DFT results

When gaseous TiCl4(thf)⁻ (doublet, anion of: tetrachloro(tetrahydrofuran)titanium) is calculated with ωB97X-D3(BJ), the maximum Cl-Ti-O angle is 176 deg.